Formula & Symmetry & System & Theory & Remark & Result \\
\hline
KVO3 & Pbcm & (010) surface, ending in O over K & r2SCAN & - & offset of occupied surface levels above the VB edge 0.31 eV; scalar surface stress ½ Tr f (positive if tensile) 0.2 N/m \\
As2SeS2 & P21/c & interstitial S & r2SCAN+rVV10 with HSE06 band edges & - & zero-phonon line energy E$_{ZPL}$ for capture of an electron by the defect with charge +1 1.57 eV; relaxation energy E$_{rel}$ (electron capture, initial charge +1) 0.25 eV; average phonon energy for electron capture in charge state +1 23 meV; Huang–Rhys factor S (lower bound, electron capture, q = +1) 10.6; classical NMP barrier (e⁻ capture, initial charge state +1) 1.77 eV; PL peak position for radiative electron capture by the +1 charge state 1.32 eV \\
orthorhombic ScAsS$_3$ & #62 & Vac$_{Sc}$, optimal growth conditions for forming the defect & r2SCAN+rVV10 with HSE06 band edges & further charges may be stable & formation energy E$_f$ of the defect with charge +1 for a Fermi level at the top of the valence band 0.56 eV; formation energy E$_f$ of the defect with charge -1 for a Fermi level at the top of the valence band 2.28 eV; formation energy E$_f$ of the defect with charge -3 for a Fermi level at the top of the valence band 4.68 eV \\
orthorhombic RhCuGa$_2$ intermetallic & #67 & (110) surface plane, top layer RhCuGa$_2$, then RhCuGa$_2$ & r2SCAN & - & Rh surface-atom displacement along the outward normal, referenced to the slab center -0.18 Å; Cu surface-atom displacement along the outward normal, referenced to the slab center -0.06 Å \\